Mg4La2RhAg [Amm2], neutral Mg vacancy (next to 2 Ag, 5 La, 4 Mg and 1 Rh), 32-atom cell
functional: HSE
mean density of states in a window of roughly ±0.4 eV centred on E_F: 0.537 states/eV per atom

Ti2TaB6 [P6/mmm]
functional: r2SCAN+SOC
mean density of states in a window of roughly ±0.4 eV centred on E_F: 0.215 states/eV per atom

Ru9Ir5 [P3m1], cobalt on the ruthenium site (Co_{Ru}) (site 4 of 9), 11.1% Co doping
functional: r2SCAN+rVV10
mean density of states in a window of roughly ±0.4 eV centred on E_F: 0.864 states/eV per atom
spin polarization around the Fermi energy: -2.55 %
maximum site-projected spin moment: 1.949 Bohr magnetons

Ca3LaZn8 [P3], neutral vacant zinc site (Va_{Zn}) (site 1 of 4), calculated in a cell of 36 atoms
functional: HSE12s
mean density of states in a window of roughly ±0.4 eV centred on E_F: 0.438 states/eV per atom

β-W, substitutional silicon atom (Si_{W}) (12-fold site), 1/32 substitution
functional: TPSS
mean density of states in a window of roughly ±0.4 eV centred on E_F: 0.489 states/eV per atom

Mg3Lu4Co2 [P2/m]
functional: r²SCAN
mean density of states in a window of roughly ±0.4 eV centred on E_F: 0.783 states/eV per atom

Mg2NiCu3 [R-3m], calcium on the magnesium site (Ca_{Mg}), 1/8 substitution
functional: BLYP
mean density of states in a window of roughly ±0.4 eV centred on E_F: 0.381 states/eV per atom

Bi2Sn3As6 [Cm]
functional: HSE
mean density of states in a window of roughly ±0.4 eV centred on E_F: 0.219 states/eV per atom

La6In2Au10Ag3Ga9 [C2], dopants close together
functional: GGA-PBEsol
mean density of states in a window of roughly ±0.4 eV centred on E_F: 0.531 states/eV per atom
pair interaction energy E_int (negative values indicate attraction): 0.123 eV

Mg4YPt2 [P42/mnm]
functional: r2SCAN+D3(BJ)-ATM
mean density of states in a window of roughly ±0.4 eV centred on E_F: 0.489 states/eV per atom

Sc3TaNb2C6 [C2/m]
functional: GGA-PBEsol
mean density of states in a window of roughly ±0.4 eV centred on E_F: 0.168 states/eV per atom
VRH shear modulus G: 176.0 GPa
polycrystalline Young's modulus (Hill): 424.9 GPa
Poisson's ratio (Hill): 0.207
polycrystalline P-wave velocity: 8.294 km/s
aggregate shear-wave velocity V_S: 5.040 km/s

WRu3Si2 [P4/mmm], germanium on the silicon site (Ge_{Si}), 25% Ge doping
functional: r2SCAN+SOC
mean density of states in a window of roughly ±0.4 eV centred on E_F: 0.412 states/eV per atom

Hf3Ta2Ga3 [P63/mcm], germanium on the gallium site (Ge_{Ga}), 1/12 substitution
functional: AM05
mean density of states in a window of roughly ±0.4 eV centred on E_F: 0.508 states/eV per atom

AgBiTe2 [R-3m], phosphorus on the tellurium site (P_{Te}), 1/14 substitution
functional: N12
mean density of states in a window of roughly ±0.4 eV centred on E_F: 0.339 states/eV per atom

SrAg2GaSn [I4mm]
functional: BEEF-vdW
mean density of states in a window of roughly ±0.4 eV centred on E_F: 0.436 states/eV per atom

V3Sn [P4/mmm], neutral vacant tin site (Va_{Sn}), calculated in a cell of 32 atoms
functional: HSE
mean density of states in a window of roughly ±0.4 eV centred on E_F: 0.647 states/eV per atom

Ti3CrAl2C2 [P3m1], neutral vacant aluminum site (Va_{Al}) (next to 6 Al, 3 Cr and 3 Ti), calculated in a cell of 32 atoms
functional: GGA-PBEsol
mean density of states in a window of roughly ±0.4 eV centred on E_F: 0.600 states/eV per atom
spin polarization around the Fermi energy: 1.33 %
net spin magnetisation per cell: 0.636 Bohr magnetons
maximum site-projected spin moment: 0.185 Bohr magnetons

Pt3Pd3Zn [P63/m], neutral vacant platinum site (Va_{Pt}), calculated in a cell of 28 atoms
functional: HSE
mean density of states in a window of roughly ±0.4 eV centred on E_F: 0.867 states/eV per atom

Sr2Au3Al4Sb [P-4m2]
functional: GGA-PBEsol
mean density of states in a window of roughly ±0.4 eV centred on E_F: 0.434 states/eV per atom

TaIr [Pmma], platinum on the tantalum site (Pt_{Ta}) (site 2 of 2), 1/12 substitution
functional: r²SCAN
mean density of states in a window of roughly ±0.4 eV centred on E_F: 0.656 states/eV per atom

TiRhCu [I4mm], neutral Cu-on-Ti antisite, 27-atom cell
functional: TASK
mean density of states in a window of roughly ±0.4 eV centred on E_F: 0.484 states/eV per atom

YAlSi [P31m], neutral B interstitial, 27-atom cell
functional: r²SCAN
mean density of states in a window of roughly ±0.4 eV centred on E_F: 0.357 states/eV per atom

Ti5Ta3C4 [Cm], neutral vacant carbon site (Va_{C}) (next to 1 Ta and 5 Ti), calculated in a cell of 24 atoms
functional: HSE
mean density of states in a window of roughly ±0.4 eV centred on E_F: 0.500 states/eV per atom

MgNbPd6 [P4/mmm], neutral magnesium-on-niobium antisite defect (Mg_{Nb}), calculated in a cell of 32 atoms
functional: HSE
mean density of states in a window of roughly ±0.4 eV centred on E_F: 0.471 states/eV per atom